DFT results

Q: What does r2SCAN ΔSCF on r2SCAN+rVV10 geometries give for a surface Ru atom (bonded to 6 Al and 4 Ru, and to S of the adsorbate; 0.2 Å above the adsorbate-free surface's top heavy atom; one of 2 alike) beside reacted SF4 (split into FS (on Ru), F (on Al) and 2 × F (on Al and Ru)) on bare RuAl(110) surface (surface concentration Γ = 1.00 nm⁻²) (remark: its lab check passed, but had no case like this; other products may be lower)?
A: The Ru 3d5/2 core-level shift with respect to the substrate line is 0.42 eV, the Ru 3d5/2 initial-state shift vs. the substrate line is 0.48 eV and the final-state component of the Ru 3d5/2 CLS (referenced to the substrate line) is -0.06 eV.